First-principles data

Calculations on the gas-phase reaction Al(Me-amd)(CH3)2 → Al(CH3)2 + Me-amd (Me-amd: N,N'-dimethylacetamidinate) with a collision-limit estimate on CCSD(T)//PBE0-D3(BJ) with Lindemann falloff (remark: not checked against measurements; the program warned about an electronic state) yield a log k upper limit (base 10, k in s⁻¹) at 300 °C and 100 Pa N$_2$ of -25.6.
With a collision-limit estimate on ωB97M(2)//PBE0-D3(BJ) with Lindemann falloff, we obtain for the gas-phase reaction BH2N(C(CH3)(NCH3))(CH3) → BH2N(C(CH3)(N))(CH3) + CH3 (remark: not checked against measurements) a log k upper limit (base 10, k in s⁻¹) at 300 °C and 100 Pa N$_2$ of -10.5.